SiH<sub>3</sub>Cl adsorbed on the Si-terminated NbSi<sub>2</sub>(10-12) surface pre-covered by 5.2 I nm⁻², cell cross-section 1.53 nm^2 by rev-vdW-DF2 (remark: this method missed its lab check on clean surfaces) -> adsorption energy (negative if bound) -0.47 eV